First-principles data

HSE06 on r2SCAN geometries predicts that V-doped 4H-SiC (P6₃mc, 1.3×10²¹ cm⁻³, 2.78% of Si sites substituted) (uncharged dopants in a regular array, each on a quasi-cubic site next to 4 carbon atoms, r2SCAN lattice as before doping, mirror-only site symmetry, SOC ignored) (remark: not checked against measurements; another form is close in energy, and other methods may prefer it) has a mean energy of the lowest minority-spin V d level in the conduction band (above the valence band edge) of 3.80 eV, a bottom of the lowest minority-spin V d level in the conduction band (above the valence band edge) of 3.16 eV, a top of the lowest minority-spin V d level in the conduction band (above the valence band edge) of 4.45 eV, a filling of the lowest minority-spin V d level in the conduction band of 0.0 % and a share on V of the lowest minority-spin V d level in the conduction band of 55 %.